First-principles data

Calculations on C₄MoZr₃ in C2/m, monoclinic with r2SCAN+rVV10 yield a density of states within about 0.2 eV of the Fermi energy of 0.328 states/eV per atom. With PBE+D3(BJ), we obtain for a sheet of Hf2VSe6 in C2/m (2 layers) a total magnetic moment per atom of 0.13 μ_B/atom. With MEAM (force field), we obtain for LiMg₂ in P6₃/mmc, hexagonal a volume of 21.7 Å³ per atom. With DFT-r2SCAN, we obtain for AsIn₃PSb(1 0 0) surface in Imm2, orthorhombic (4.4 Å slab) a conduction band minimum below the vacuum level of 3.69 eV. Calculations on a (110)-oriented slab of NiAl (nickel monoaluminide) (around 10 angstroms thick, outermost aluminum swapped out for indium) with DFT-PBEsol yield an electron work function of 4.21 eV. With DFT-PBEsol, we obtain for a (0001)-oriented slab of Cd₃Sc (≈10-Å-thick layer) a lattice parameter a of 6.281 Å, an average nearest-neighbour interatomic distance of 2.997 Å and a thickness excluding van der Waals radii of 7.388 Å. Calculations on the (11-20) surface of Nb₂C (niobium subcarbide) in P-3m1, trigonal (7.8 Å slab) with DFT-PBEsol yield a density of states within about 0.2 eV of the Fermi energy of 0.638 states/eV per atom. Calculations on a neutral Ge vacancy in GeSb2Se4 in R3m (28-atom cell) with rVV10 yield an average outward displacement of the defect's nearest neighbors of -0.010 Å and a maximum atomic displacement in the host lattice of 0.206 Å.